When the (100) facet of Sr-Pd-Ga compound Sr2Pd2Ga in Fdd2 (10.1 Å thick layer) is calculated with DFT-HSE06, the work function is 2.9 eV.

We ran DFT-r2SCAN on the (101) surface of Pd2Au2Al in I4/mmm (8.6 Å film) and found that its work function is 4.5 eV.

When the (110) facet of Ti-Pd-Zn-Al compound TiPdZnAl in F-43m (8.7 Å thick layer) is calculated with DFT-r2SCAN, the work function is 4.6 eV.

We ran DFT-r2SCAN on an As_Te center (site 4 of 4) in a sheet of ZrTiSe2Te2 (1 in every 12 substituted) and found that its work function is 5.4 eV.

We ran DFT-PBEsol on the (101) facet of Ir-Pt-Ni compound IrPt4Ni5 in P4/mmm (10.6 Å thick layer) and found that its work function is 5.1 eV.

We ran DFT-PBEsol on the (010) facet of Zr2CrN3 (zirconium chromium nitride) in Immm (6.7 Å thick layer) and found that its work function is 2.9 eV.

We ran r2SCAN+D3(BJ) on the Y4SeS2(10-11) surface in R-3m (6.6 Å thick layer) and found that its work function is 3.4 eV.

When the U2SbN2(100) surface in I4/mmm (5.7 Å thick layer) is calculated with DFT-r2SCAN, the work function is 3.0 eV.

We ran optB88-vdW on a (11-20) thin film of Pd2AsTe (~8 Å thick, outermost Te replaced by S) and found that its work function is 5.2 eV.

When the (010) surface of LaZn2GaGe in Imm2 (8.6 Å film) is calculated with DFT-HSE06, the work function is 3.9 eV.

When the (101) facet of Au-Al compound Au8Al in I4/mmm (14.4 Å thick layer) is calculated with DFT (LDA), the work function is 5.3 eV.

We ran optB88-vdW on the (11-20) facet of La-Ag-Zn compound LaAg2Zn in R-3m (11.4 Å thick layer) and found that its work function is 3.8 eV.

When the (101) facet of Sc-Ru-Al compound Sc3Ru2Al in P4/mmm (12.3 Å thick layer) is calculated with rev-vdW-DF2, the work function is 4.0 eV.

When the (001) facet of NbPtGe (niobium platinum germanide) in Pnma (7.5 Å thick layer) is calculated with DFT-PBEsol, the work function is 4.5 eV.

When the (110) facet of TiRu5Si4 (titanium ruthenium silicide) in P4/mmm (8.3 Å thick layer) is calculated with SOGGA, the work function is 4.8 eV.

We ran DFT-HSE06 on the (100) surface of Ni4Au2Sn7 in C2/m (6.6 Å film) and found that its work function is 4.6 eV.

When the YAsTe(001) surface in Pnma (6.0 Å thick layer) is calculated with DFT-r2SCAN, the work function is 4.6 eV.

We ran DFT-r2SCAN on the (11-20) facet of Ti-Pd-Al compound TiPd4Al3 in R-3m (4.3 Å thick layer) and found that its work function is 4.7 eV.

We ran DFT-PBEsol on the (10-10) facet of Pd-Zn compound Pd5Zn in P-62m (8.2 Å thick layer) and found that its work function is 4.8 eV.

When a (100) thin film of Zr-Nb compound Zr2Nb (thickness t ≈ 8 Å) is calculated with v2-sregTM, the work function is 3.4 eV.

We ran DFT-r2SCAN on the (10-10) surface of Ba2SrAu6 in P6/mmm (21.4 Å film) and found that its work function is 3.2 eV.

When a (100) thin film of MoB (molybdenum boride) (~8 Å thick, outermost Mo replaced by Ta) is calculated with DFT-HSE06, the work function is 4.7 eV.

When the (110) surface of Nb3IrPt2 in P4/mmm (6.0 Å film) is calculated with DFT-HSE06, the work function is 4.5 eV.

When the (0001) facet of Zn-In-Ga compound Zn6InGa8 in R-3 (9.4 Å thick layer) is calculated with DFT-HSE06, the work function is 4.1 eV.

When the (10-10) surface of NiPo in P63/mmc (3.6 Å film) is calculated with HSE12s, the work function is 4.4 eV.

When the (100) facet of Ti-Zn-Al compound Ti2ZnAl3 in Cmmm (5.8 Å thick layer) is calculated with DFT-r2SCAN, the work function is 4.1 eV.

We ran DFT-PBEsol on the (110) facet of Sr-Mg-La-In compound SrMgLaIn in F-43m (14.0 Å thick layer) and found that its work function is 3.2 eV.

We ran DFT-PBEsol on the (0001) facet of Ir-Al compound IrAl3 in P6_3/mmc (7.7 Å thick layer) and found that its work function is 3.6 eV.

We ran HSEsol on the (110) facet of Fe-Rh-Ga compound FeRh5Ga4 in P4/mmm (6.3 Å thick layer) and found that its work function is 4.8 eV.

When the (100) facet of Ta2NiGe (tantalum nickel germanide) in P2_1/m (9.6 Å thick layer) is calculated with DFT-PBEsol, the work function is 3.8 eV.

When the (100) facet of Sr-Mg-Ir compound SrMg2Ir2 in I4/mmm (6.5 Å thick layer) is calculated with N12, the work function is 3.7 eV.

When the (100) surface of TaNbNi in Fddd (5.0 Å film) is calculated with DFT-r2SCAN, the work function is 4.3 eV.